r²SCAN+rVV10 + harmonic transition-state theory on rescaled r²SCAN geometries and vibrations gives Cl migration by the interstitial mechanism in ZrB2 [P6/mmm] (in the fastest direction, along [001], under 1 bar of Cl2, as if the solution stayed dilute and no compound formed) (remark: not checked against measurements) a base-10 logarithm of the permeability in atoms per meter per second at 100 °C of -145.3, a base-10 logarithm of the permeability in atoms per meter per second at 400 °C of -72.7 and a base-10 logarithm of the permeability in atoms per meter per second at 800 °C of -39.0.
rev-vdW-DF2 gives the reaction SiHCl3* → SiCl3* + H* on Si-terminated TaSi2(10-12) precovered with 3.9 N(CH3)2 per nm² (1.53 nm² cell) (remark: this method missed its lab check on clean surfaces' barriers; the barrier may be too low, as DFT didn't follow the whole path) an activation energy from the adsorbed reactant of 1.23 eV and an energy of the activated complex relative to the reactant in the gas phase of 0.88 eV.
r²SCAN+rVV10 predicts that a freestanding HfO₂ membrane with (100) faces and 6 cation layers, derived from the polar oIII polymorph (Pca2_1) (polar axis c, 1×2 cell, bare, doped with 1 Nb for Hf and 1 N for O per 51 Å² cell, dopants in the middle layers) (remark: not checked against measurements; the doped film is only metastable) has an E_sol(Nb), monoclinic NbON consumed, monoclinic HfO₂ released of 0.551 eV per Nb and an absolute change in vacuum-level offset upon doping of 0.12 eV.
HSE06 on r²SCAN geometries gives an O atom (bonded to 1 In, 1 Ga and 2 Zn; 2.86 Å from the defect) at an O vacancy holding two H (charge +2; as one H on metal and a hydroxyl; the missing O was bonded to 3 In and 1 Zn; nearest metals In at 2.0 Å, Zn at 2.3 Å, In at 2.4 Å, In at 2.8 Å and Zn at 2.8 Å) in non-crystalline In–Ga–Zn oxide with [In]:[Ga]:[Zn] = 2:1:3 (remark: such values missed their lab check; a learned potential made the glass) a ¹⁷O NMR quadrupolar coupling parameter C_Q of -1.95 MHz.
LAK with a full core hole on r²SCAN geometries gives an O atom (neighbours Ga at 1.83 Å (which has 4 O), Ga at 1.87 Å (4 O), Zn at 2.00 Å (4 O)) in amorphous GaZnO_x (Ga/Zn = 2/1) (defect-free quenched configuration #5, spectral broadening 1 eV, measured ZnO peak used as the energy calibration standard) (remark: such values missed their lab check; a learned potential made the glass) a photon energy at which the O K-edge absorption cross section first reaches 0.25 Mb of 532.59 eV, a center of mass of the O K-edge XAS spectrum between 528 and 548 eV of 538.46 eV, a X-ray absorption peak energy E_p (O K edge, 1st of 4 peaks) of 535.8 eV, a photon energy of O K-edge absorption peak 2 of 4 of 537.8 eV, a position of the 3rd of 4 oxygen K-edge X-ray absorption peaks of 541.0 eV and a X-ray absorption peak energy E_p (O K edge, 4th of 4 peaks) of 546.3 eV.
HSE06 gives an O vacancy with extra H and F, near the a-SiO₂/a-InGaZnO₄ interface (z = 2.2 Å into amorphous InGaZnO₄, with z = 0 at interface 1) (remark: one site in one model) a total spin moment in charge state +2 of 0.00 μ_B.
r²SCAN gives an In atom (bonded to 5 O at 2.05 to 2.23 Å) in amorphous InZnO_x (In/Zn = 2/1) (no defects, quench #3) (remark: such values missed their lab check, which had only other elements; a learned potential made the glass) a QCC C_Q for In-115 of -223 MHz and a quadrupolar asymmetry of 0.56.
PBEsol on r²SCAN geometries gives the Ga primary knock-on atom (PKA) in GaN (gallium nitride) [P6₃mc, hexagonal] (wurtzite phase, recoil atom with 4 N bonds, 192-atom simulation cell, 0 K, recoil direction [-0.7 1 -0.3 0.12] at 50° to a bonded neighbour, trajectory missing the Ga atom 3.1 Å ahead by 0.8 Å, one trajectory, 35.7 eV recoil) (remark: not checked against measurements) a max. PE over trajectory frames (perfect lattice taken as zero) of 25.64 eV.
PBE0-D3(BJ)/SMD//B3LYP-D4 gives H₂O₂-mediated oxidation of the SiGe model compound SiH(GeH₃)(OH)–H at the Si–H bond in water (3 more waters included explicitly, 1 mol dm⁻³ etchant, oxidation proceeds stepwise) (remark: this method missed its lab check) an overall free-energy barrier ΔG‡ (25 °C, largest climb from the reactants or any earlier minimum) of 106.2 kJ/mol and a log10 of the reaction rate per bond in 1/s from the Eyring equation at 25 °C with 1 M etchant of -5.8.
RPBE//rev-vdW-DF2 gives *SiH(CH₃)₃ → *Si(CH₃)₃ + *H on Ru(0001) predosed with fluorine to 11.8 atoms nm⁻² (supercell area of 1.02 nm²) (remark: the barrier may be too high, as the path starts above the reactants' lowest state; the clean surface's value is doubtful) an E_TS(covered) − E_TS(clean), both relative to the gas phase of 1.60 eV.
r²SCAN-D4//ωB97X-D3(BJ) gives the complex of V(N(CH₃)₂)3(NH₂NH) with HN(CH₃)₂ formed in the gas-phase protolysis of V(N(CH₃)₂)4 by N₂H₄ (doublet spin state) (remark: not checked against measurements) an enthalpy minus the summed enthalpies of the isolated reactants, all at 298 K of -32.1 kJ/mol.
r²SCAN+rVV10 gives the polar Pca2₁ phase of Hf₀.₅Zr₀.₅O₂ with 6.25 cat.% Eu and compensating vacancies on 1.56% of O sites (zero stress, single Hf₁₅Zr₁₅Eu₂O₆₃ SQS, homogeneous polarization switching via Pbcm, O ions crossing the cation planes) (remark: 4f levels left out) a transition-state cell volume normalised by the number of cation sites of 33.26 Å3 and a calculated E_g (at the transition state) of 3.88 eV.
r²SCAN gives O_i near the SiO₂/Si-strained Si₀.₇₅Ge₀.₂₅(001) interface (in Si₀.₇₅Ge₀.₂₅, 0.8 Å from interface 2, bonds to 2 Si in charge state 0, to 2 Si in charge state -2) (remark: one site in one model; a metastable level in HSE06; its rebonding leaves an atom further out short of a bond; the same calculation in HSE06 missed its lab check) an energy of the -1/-2 transition level relative to the valence-band edge of Si₀.₇₅Ge₀.₂₅ of 0.07 eV.
DD-r²SCAN predicts that the complex formed by a vanadium dopant on a Si site and H at an interstitial site in 4H-silicon carbide [P6₃mc, hexagonal] (Si(k) site, total magnetization 1 μ_B (q = +1) and 2 μ_B (q = 0)) (remark: such values missed their lab check) has an E_em for electron capture at q = +1 (vertical, if radiative) of 1.65 eV, a vertical optical transition energy for electron ionization at q = 0 of 2.67 eV, a vertical emission energy for radiative hole capture at charge state 0 of 0.83 eV and a vertical excitation energy from the VBM to the defect level, initial charge state +1 of 1.85 eV.
r²SCAN ΔSCF on r²SCAN+rVV10 geometries gives a C atom (in C12H30N4W; bonded to N and 3 C; C-N 1.44 Å, C-C 1.53 to 1.54 Å) of reacted W(NtBu)2(NMe2)2 (turned into C12H31N4OW (with OH from the slab, on Hf and O)) on OH-terminated m-HfO₂(-111) (terminal OH: 2.3 nm⁻², bridging OH: 2.3 nm⁻²) (coverage 0.57 × 10¹⁴ cm⁻²) (remark: not checked against measurements; other products may be lower) a core-level C 1s binding-energy shift (relative to C bonded to N and 3 C in gaseous W(NtBu)2(NMe2)2) of 0.34 eV, an initial-state part of the C 1s shift (relative to C bonded to N and 3 C in gaseous W(NtBu)2(NMe2)2) of 1.10 eV and a final-state (screening) part of the C 1s shift (relative to C bonded to N and 3 C in gaseous W(NtBu)2(NMe2)2) of -0.76 eV.
r²SCAN+rVV10 gives the etch step (*GeH)(*Si)2Si(OH) + HF(g) → (*Si)2SiF(OH) + *GeH2 (HF breaking the Si-Ge dimer bond) on Si0.5Ge0.5(100), with OH on each dimer's Si and H on its Ge, on alternate sides of the row (at a site where one Si atom starts bonded to O at 1.66, Si at 2.35, Si at 2.37, Ge at 2.47 Å, 1.22 nm² cell) (remark: one random arrangement of the alloy) a Si-F distance of the newly formed bond in the product of 1.61 Å and a Ge-H distance of the newly formed bond in the product of 1.52 Å.
ωB97M-V//ωB97X-D3(BJ) gives an intermediate minimum on the potential energy surface for the gas-phase ligand exchange Ti(CH₃)Cl₃ + AlI₃ → Ti(CH₃)Cl₂I + AlClI₂ (in the singlet state, with the new bonds and those yet to be cleaved) (remark: not checked against measurements) an enthalpy minus the summed enthalpies of the isolated reactants, all at 298 K of -57.6 kJ/mol.
HSE06 predicts that N on O's site in amorphous Ga-Zn oxide (Ga:Zn = 1:1) (at an O site originally bonded to Ga at 1.85 Å, Ga at 1.86 Å, Ga at 1.87 Å) (remark: a learned potential made the glass; not checked against measurements, and a related check on crystals missed; a single hole may be bound too weakly; one site in one model) has a correlation energy U of 0.19 eV.
r²SCAN+rVV10 predicts that a rearranged form of bare β-Si3N4(0001), after adsorbing 1.3 HF per nm² (1.50 nm² cell) (remark: from a provisional projection) has an ICOHP(F-Si), mean for added F bonded to 1 Si of -8.98 eV and a mean ICOBI per F–Si bond, added F with 1 Si neighbours of 0.67.
r²SCAN predicts that interstitial B in BN [F-43m] (charge -1, Cs but nearly C2v symmetry, local vibrational mode: the highest of 3, mainly a stretch of N-B) has a vibrational frequency in the harmonic approximation of 1701 1/cm, a harmonic wavenumber ν̃ after ¹¹B → ¹⁰B isotope substitution of the defect boron atom of 1744 1/cm and a harmonic wavenumber after ¹⁴N → ¹⁵N isotope substitution at an N site 1.32 Å from the defect B atom of 1675 1/cm.
ωB97X-D3(BJ) gives gaseous CoCl2(thf) (name: dichloro(tetrahydrofuran)cobalt) a Hirshfeld charge of the cobalt atom of 0.38 e, a q_Hirshfeld per Cl atom of -0.31 e, a Hirshfeld charge on the tetrahydrofuran ligand of 0.25 e, a Hirshfeld spin density on Co of 2.71, a Hirshfeld spin population on each Cl atom of 0.12 and a Hirshfeld spin population on the tetrahydrofuran ligand of 0.06.
r²SCAN on r²SCAN+rVV10 geometries gives a surface Pt atom (bonded to 9 Pt, and to N of the adsorbate; 0.1 Å above the adsorbate-free surface's top heavy atom; one of 3 alike) beside the adsorbed product of the step NH2* → NH* + H* (earlier: NH2 is adsorbed alone) on clean Pt(111) surface (coverage 0.94 × 10¹⁴ cm⁻²) (remark: the program warned about the relaxation's electronic state; the product may have lower forms) a ground-state QTAIM charge of Pt of 0.17 e and a final-state partial charge on Pt from Bader analysis, including the charge of the core hole of 0.18 e.
r²SCAN ΔSCF on r²SCAN+rVV10 geometries predicts that a surface O atom (bonded to 3 Zn, and to In of the adsorbate; level with the adsorbate-free surface's top heavy atom) beside the adsorbed product of the step O-H* + InMe2(dmp) → O-InMe(dmp)* + CH4 (dmp = 3-dimethylaminopropyl) on hydroxylated wz-ZnO(0001) (5.6 μ-OH nm⁻²) (coverage 0.92 × 10¹⁴ cm⁻²) (remark: its lab check passed, but had no case like this; the slab has an unscreened polarization field; the product may have lower forms) has a ΔBE_final(O 1s) vs. substrate peak of -0.18 eV.
HSE06 gives the Ir_In defect in c-indium oxide (charge +3, spin 3/2, on the In site with 6 O at a mean 2.18 Å, about S6 symmetry, nucleus: In with 6 O at 2.11 to 2.27 Å, 3.88 Å from the atom with the most spin, mean of 6 alike) a NQCC of ¹¹⁵In of -149 MHz, a η_EFG of 0.42, a net spin within the atom's Voronoi cell of 0.000 electrons, a s-orbital spin population in the atom's PAW sphere of -0.001 electrons and an integrated d spin density inside the atomic PAW sphere of 0.001 electrons.
r²SCAN+rVV10 gives the band of the O-H stretch of weakly hydrogen-bonded OH bonded to Si (3 modes per cell) at the reacting site before the step La-O-H* + HfCl4 → La-O-HfCl3* + HCl (earlier: LaCp3 binds at O-H and loses Cp as CpH, then H2O replaces the grafted group's Cp with OH, releasing CpH (twice)) on α-cristobalite SiO2(101) with 4.9 single silanols per nm² (1.6 nm² cell) (remark: other bonds also changed, which the equation doesn't show) an average length of the stretching bonds of 0.964 Å, a longitudinal interatomic force constant (Cartesian IFC) of the bond of 48.8 eV/Å² and a H···O hydrogen-bond length of 2.52 Å.
TASK gives N-on-O substitution close to the Al₂O₃/Al₀.₂₅Ga₀.₇₅N(0001) heterointerface (4.5 Å deep in a-Al₂O₃ on N-face Al₀.₂₅Ga₀.₇₅N (000-1), interface 2, 3 Al neighbours) (remark: one site in one model; shallow levels aren't counted) a thermodynamically stable charge state for E_F at the Al₀.₂₅Ga₀.₇₅N valence band maximum of 1 e and a thermodynamically stable charge state at E_F = E_CBM in Al₀.₂₅Ga₀.₇₅N of -1 e.
PBEsol + Kubo-Greenwood gives randomly placed V atoms on Ni sites in NiSi [Pnma] (12.0 per 100 lattice sites, or 24% of the Ni sites, begun with parallel moments, atoms at rest, averaged over directions, two spin channels in parallel) (remark: spin mixing could raise it; a cell changed shape, which a film might not allow) a residual electrical resistivity of 205 μΩ·cm and a ρ_res/c (c = defect concentration) of 17 μΩ cm per % of sites.
r²SCAN on HSE06 geometries gives the Hf_Al–V_O center in α-alumina (charge 0, spin 1/2, about C1 symmetry, nucleus: Hf with 5 O at 2.02 to 2.34 Å, part of the defect and with the most spin) a net spin within the atom's Voronoi cell of 0.521 electrons.
r²SCAN predicts that a Ga atom (bonded to 5 O; 2.48 Å from the defect) at interstitial H (charge +1; as a hydroxyl; nearest metals Ga at 2.5 Å, In at 2.9 Å, In at 2.9 Å, Ga at 3.0 Å and Ga at 3.2 Å) in amorphous InGaO_x (In/Ga = 1/2) (remark: such values missed their lab check; a learned potential made the glass; the structure isn't a minimum in HSE06) has a ⁷¹Ga quadrupole coupling constant (C_Q) of -17.2 MHz and a quadrupolar asymmetry of 0.66.
PBEsol ΔSCF on r²SCAN geometries gives the B_Mg–V_O center in MgO (magnesium oxide) [Fm-3m, cubic] (charge +3, atom: Mg with 5 O at 1.96 to 2.18 Å, 2.3 Å from the defect) (remark: such values missed their lab check, which had only other elements; the frozen core may make Mg's shifts 10 to 20% too large) a Mg 2p binding energy shift with respect to the pristine bulk of 1.63 eV.
r²SCAN+rVV10 gives the reaction Ge-O + HCl → Ge-Cl + H-O of one molecule with one Ge-O bond in amorphous GeO2 (at one 1.75 Å bond picked as typical, with the attacked Ge bonded to 4 O, and the leaving O to 2 Ge at an angle of 126° to the bond) (remark: not checked against measurements; a learned potential made the glass) an encounter complex energy relative to the infinitely separated molecule and glass of -0.38 eV.
transition-state theory on r²SCAN+rVV10 gives the ligand transfer F* + SnCl4 → Cl* + SnFCl3, which hands Cl to a top Zn atom (originally bonded to 5 F) on ZnF₂(110) (1.65 nm² supercell) (remark: this method missed its lab check on barriers; a higher saddle may lie on the way; the products lie above the transition state) a lg(k/s⁻¹) at 150 °C, reactant already adsorbed of 9.7, a lg(k/s⁻¹) at 250 °C, reactant already adsorbed of 10.1 and a lg(k/s⁻¹) at 350 °C, reactant already adsorbed of 10.4.